{"compound": "Ca2NCl (11-20) surface", "space_group": "R-3m, #166", "system": "5.4 Å film", "method": "HSE06@PBE", "ionization energy [eV]": 3.39}